Calculated properties

Si(100)-(2×1), with one OH and one H on each dimer, and every OH on the same side of the row, surface Si atom (bonded to H and 2 Si, and to S of the adsorbate; 1.4 Å below the adsorbate-free surface's top heavy atom) beside adsorbed atomic S, coverage 0.85 per nm² by HSE06 ΔSCF on r²SCAN+rVV10 geometries (remark: its lab check passed, but had no case like this; a bond of the surface opens) -> Si 2p3/2 binding energy (referenced to the vacuum level of the adsorbate-free surface, calibrated to one measured line) 104.55 eV, Si 2p3/2 BE shift from the substrate signal 0.87 eV
MoO$_2$Br$_2$* on the Mo/N-terminated β-Mo$_2$N(001) surface by rev-vdW-DF2 -> ΔZPE of adsorption 0.03 eV, net atoms-in-molecules (AIM) charge of the adsorbate -1.50 e, work function shift on adsorption at 1 adsorbate per 1.08 nm² 0.50 eV, highest adsorbate normal-mode frequency (harmonic approximation) 697 cm-1